DFT results

When C15 TiCo2 (Fd-3m) is calculated with PBEsol, the density of states within about 0.2 eV of the Fermi level is 1.345 states/eV per atom.